First-principles data

| Compound | Case | Method | Remark | Result |
|---|---|---|---|---|
| SiCl2N(CH3)2 adsorbate on a Sc/Si-terminated ScSi(010) slab (bulk axes c < a < b) | - | rev-vdW-DF2 | this method missed its lab check; some starts fell apart, so it may be short-lived | formation energy (against CH4(g), NH3(g), SiH4(g), HCl(g) and H2(g)) -2.53 eV |
| conversion of adsorbed Ir(acac)3 into adsorbed Ir(CH3C(O)CC(CH3)O)(acac)2 plus adsorbed H on Ir(111) covered beforehand with 3.1 C2H5 per nm² | 1.61 nm² cell, acac: acetylacetonate | RPBE//rev-vdW-DF2 | the barrier may be too high, as the path starts above the reactants' lowest state; the reactant is unbound in this method, so this means little | activation barrier from the adsorbed reactant 1.39 eV |